Computed values

BEEF-vdW predicts that CoGaAl2 [No. 63] has a heat of formation of -0.28 eV/atom.
DFT-PBEsol predicts that Lu2N [No. 166] has a heat of formation of -1.22 eV/atom.
AM05 gives Al4AsSb3 [No. 156] (remark: doubtful: it includes the strain energy of another functional's geometry) a heat of formation of -0.14 eV/atom.
DFT (r2SCAN) predicts that Hf2NbN2 [No. 166] has a heat of formation of -1.29 eV/atom.
DFT (r2SCAN) gives BaYZn3Ag [No. 9] a heat of formation of -0.24 eV/atom.
DFT (LDA) gives Mg2CuGaSe4 [No. 121] (remark: doubtful: it includes the strain energy of another functional's geometry) a heat of formation of -0.81 eV/atom.
N12 predicts that Hf3Si [No. 139] has a heat of formation of -0.39 eV/atom.
hybrid DFT (HSE06) gives Zr2CdN [No. 63] a heat of formation of -1.06 eV/atom.